Simulation summary

Formula & Symmetry & Case & Functional & Result & observed \\
\hline
Sb4TeS2 & #166 & - & optB88-vdW & average volume per atom 28.7 Å³/atom & - \\
Al27As26N & P1 & - & HSE & theoretical E_g^SOC 1.88 eV; volumetric mass density 3.71 g/cc; energy above the convex hull of competing phases 36 meV per atom & - \\
CoV3Ta2 & #166 & spin-unpolarized & r²SCAN & average volume per atom 14.3 Å³/atom & - \\
stannous tungstate & #52 & - & HSE & enthalpy of formation -1.83 eV/atom & SnWO4 (phase not stated): formation enthalpy -1163 kJ/mol, or -2.009 eV/atom (298 K) \\